Computed values

At the PBEsol on rescaled r2SCAN geometries (VASP) level, Ga on Ge's site at the intrinsic stacking fault on (111) in germanium (Ge) (Fd3̄m) (defect charge -1, its bulk site taken as zero) (remark: not checked against measurements) shows a site energy (0.4 Å from the fault's middle, in hexagonal stacking) of 0.026 eV and a site energy (2.9 Å from the fault's middle, in hexagonal stacking) of 0.010 eV.
At the HSE06 on r2SCAN geometries (VASP) level, O on P's site at the intrinsic stacking fault on (111) in indium phosphide (InP) (F4̄3m) (charge state +1, relative to its bulk site on the lower-energy side of the polar fault) (remark: not checked against measurements; uncertain by about 0.005 eV from the potential step across the fault) shows a site energy (0.4 Å from the fault's middle towards the anion face, in hexagonal stacking) of -0.001 eV and a site energy (3.0 Å from the fault's middle towards the cation face, in hexagonal stacking) of -0.023 eV.
According to r2SCAN (VASP), Te on Si's site at the stacking fault (4,1) on (0001) in silicon carbide (SiC) (P6₃mc) (4H polytype, Zhdanov notation read toward the Si face, charge state 0, relative to the same defect at the bulk h site) (remark: not checked against measurements) has a site energy (0.3 Å from the fault's middle towards the cation face, in cubic stacking) of -0.267 eV, a site energy (2.2 Å from the fault's middle towards the anion face, in cubic stacking) of -0.305 eV, a site energy (2.8 Å from the fault's middle towards the cation face, in hexagonal stacking) of -0.160 eV, a site energy (4.7 Å from the fault's middle towards the anion face, in cubic stacking) of -0.132 eV and a site energy (9.8 Å from the fault's middle towards the anion face, in cubic stacking) of 0.009 eV.
At the r2SCAN (VASP) level, Tl on Si's site at the I3 (T2) stacking fault on (0001) in silicon (Si) (P6₃/mmc) (defect charge -1, its bulk site taken as zero) (remark: not checked against measurements) shows a site energy (1.2 Å from the fault's middle, in hexagonal stacking) of 0.016 eV, a site energy (2.0 Å from the fault's middle, in cubic stacking) of 0.079 eV, a site energy (4.3 Å from the fault's middle, in cubic stacking) of 0.081 eV, a site energy (5.1 Å from the fault's middle, in hexagonal stacking) of 0.029 eV and a site energy (13.8 Å from the fault's middle, in hexagonal stacking) of -0.001 eV.
According to PBEsol on rescaled r2SCAN geometries (VASP), W on Al's site at the intrinsic stacking fault on (111) in Al (Fm-3m) (relative to its site in the bulk) (remark: not checked against measurements; a relaxation didn't converge; the reference site may not be converged) has a site energy (1.2 Å from the fault's middle, in hexagonal stacking) of 0.022 eV, a site energy (3.5 Å from the fault's middle, in cubic stacking) of 0.108 eV and a site energy (5.8 Å from the fault's middle, in cubic stacking) of -0.066 eV.
According to r2SCAN (VASP), B on In's site at the intrinsic stacking fault on (111) in indium antimonide (InSb) (F4̄3m) (defect charge 0, its bulk site taken as zero) (remark: not checked against measurements; the reference site may not be converged) has a site energy (0.5 Å from the fault's middle towards the cation face, in hexagonal stacking) of 0.041 eV, a site energy (3.3 Å from the fault's middle towards the anion face, in hexagonal stacking) of 0.064 eV, a site energy (4.3 Å from the fault's middle towards the cation face, in cubic stacking) of 0.002 eV and a site energy (7.1 Å from the fault's middle towards the anion face, in cubic stacking) of 0.024 eV.
According to HSE06 on r2SCAN geometries (VASP), O on As's site at the intrinsic stacking fault on (111) in gallium arsenide (GaAs) (F4̄3m) (charge state +1, relative to its bulk site on the lower-energy side of the polar fault) (remark: not checked against measurements; uncertain by about 0.005 eV from the potential step across the fault) has a site energy (0.4 Å from the fault's middle towards the anion face, in hexagonal stacking) of -0.038 eV and a site energy (2.9 Å from the fault's middle towards the cation face, in hexagonal stacking) of -0.040 eV.
At the r2SCAN (VASP) level, Ge on Al's site at the intrinsic stacking fault on (111) in aluminum phosphide (AlP) (F4̄3m) (charge state +1, relative to its bulk site on the lower-energy side of the polar fault) (remark: not checked against measurements; uncertain by about 0.005 eV from the potential step across the fault) shows a site energy (0.4 Å from the fault's middle towards the cation face, in hexagonal stacking) of 0.054 eV, a site energy (2.8 Å from the fault's middle towards the anion face, in hexagonal stacking) of 0.071 eV, a site energy (3.6 Å from the fault's middle towards the cation face, in cubic stacking) of 0.018 eV, a site energy (5.9 Å from the fault's middle towards the anion face, in cubic stacking) of 0.071 eV and a site energy (9.9 Å from the fault's middle towards the cation face, in cubic stacking) of 0.000 eV.
At the PBEsol on rescaled r2SCAN geometries (VASP) level, W on Al's site at the antiphase boundary on (111) in scandium trialuminide (Al₃Sc) (Pm3̄m) (displacement vector 1/2[11̄0], relative to its bulk site) (remark: not checked against measurements) shows a site energy (1.1 Å from the fault's middle, beside 8 Al and 4 Sc) of -0.044 eV and a site energy (1.1 Å from the fault's middle, beside 9 Al and 3 Sc) of -0.913 eV.
According to RPBE on rescaled r2SCAN geometries (VASP), W on Ru's site at the intrinsic stacking fault on (111) in Ru (Fm-3m) (relative to its site in the bulk) (remark: not checked against measurements) has a site energy (1.1 Å from the fault's middle, in hexagonal stacking) of 0.032 eV, a site energy (3.2 Å from the fault's middle, in cubic stacking) of 0.024 eV and a site energy (5.4 Å from the fault's middle, in cubic stacking) of -0.011 eV.
According to RPBE on rescaled r2SCAN geometries (VASP), La on Ag's site at the intrinsic stacking fault on (111) in silver (Ag) (Fm3̄m) (ΔE = E(site) − E(bulk site)) (remark: not checked against measurements) has a site energy (1.2 Å from the fault's middle, in hexagonal stacking) of -0.028 eV and a site energy (3.6 Å from the fault's middle, in cubic stacking) of -0.013 eV.
At the PBEsol on rescaled r2SCAN geometries (VASP) level, Zr on Ga's site at the coherent twin boundary on (111) in gallium phosphide (GaP) (F4̄3m) (rotation twin, charge state +1, relative to the same bulk site on the lower-energy side of the polar boundary) (remark: not checked against measurements; uncertain by about 0.005 eV from the potential step across the fault) shows a site energy (1.2 Å from the fault's middle towards the anion face, in hexagonal stacking) of -0.071 eV and a site energy (2.0 Å from the fault's middle towards the cation face, in cubic stacking) of -0.077 eV.